rev-vdW-DF2 gives KRb₃Sr₄BiAs₃ (space group I4mm, #107) (remark: doubtful: it includes the strain energy of another functional's geometry) an energy of mixing from KRb3Sr4Bi4 and KRb3Sr4As4 in the I4mm structure of 8.938 meV/atom.
rev-vdW-DF2 gives KRb₃Sr₄Bi₂As₂ (space group Imm2, #44) (remark: doubtful: it includes the strain energy of another functional's geometry) an energy of mixing from KRb3Sr4Bi4 and KRb3Sr4As4 in the I4mm structure of 8.525 meV/atom.